## (110)-oriented Mn1 Ni1 Zn2 surface [P4/mmm], film 5.6 angstroms in thickness
DFT (LDA) results
work function: 4.77 eV

## (110)-oriented Hg1 Sr1 surface [Pm$\bar{3}$m], film 8.5 angstroms in thickness
RPBE results
work function: 1.04 eV

## (11$\bar{2}$0)-oriented Mo1 N2 W1 surface [P$\bar{6}$m2], film 4.3 angstroms in thickness
DFT-PBEsol results
work function: 4.33 eV

## S3 Se1 Ta1 W1, free-standing 2D crystal
DFT-PBEsol results
remark: doubtful
work function: 5.65 eV